LDA predicts that BaCu₂In intermetallic in Pmma (remark: doubtful: it includes the strain energy of another functional's geometry) has an energy of formation of -0.14 eV/atom.
LDA gives Pt₂SSe₂Te in P3m1 (remark: doubtful: it relaxed to a cell whose proportions differ from the given one's by over 8%) an energy of formation of -0.41 eV/atom.
PET-OMat-S (machine-learned potential) gives Sr2ZnAgP2 in P-6m2 an energy of formation of -0.69 eV/atom.
r²SCAN-L predicts that LaRhPt intermetallic in Imma (remark: doubtful: it includes the strain energy of another functional's geometry) has an energy of formation of -0.93 eV/atom.
SevenNet-0 (machine-learned potential) gives BSi₂As in I4̄2d an energy of formation of -0.03 eV/atom.
BEEF-vdW gives Cd₂Hg₂SeTe₃ in P3m1 an energy of formation of -0.24 eV/atom.
PET-OMAD-S (machine-learned potential) predicts that Nb4SeS3 in P-6m2 has an energy of formation of -0.99 eV/atom.
SCAN+rVV10 gives Mg₂Si₂AsP₃ in C2 (remark: doubtful: it includes the strain energy of another functional's geometry) an energy of formation of -0.48 eV/atom.